Compound; Space group; System; Functional; Remark; Result
monoclinic AgCu4; No. 12; -; BEEF-vdW; -; density of states within about 0.4 eV of the Fermi energy 0.303 states/eV per atom
orthorhombic RhAsSe; No. 29; -; PBEsol; without LO-TO splitting; highest Γ-point phonon frequency 284 cm-1
trigonal PbLaSbO6; No. 149; -; PBEsol; -; volume 15 A^3/atom
Rb3Ag3Sb2; R-3m; -; WC; -; calculated lowest direct band-gap energy E_dir 1.355 eV
rhombohedral Zn5Cd2O7; No. 160; -; LDA; doubtful: it includes the strain energy of another functional's geometry; ΔEf -1.5 eV per atom
cubic Zn2ScHf; No. 225; -; vdW-DF3-opt1; -; bulk modulus 106 GPa
Li5HF4; R-3m; +3% biaxial strain in the (0001) plane; TASK; -; calculated lowest direct band-gap energy E_dir 8.115 eV
cubic Ga2IrCu; No. 225; -; PBEsol; -; ΔEf -0.2 eV per atom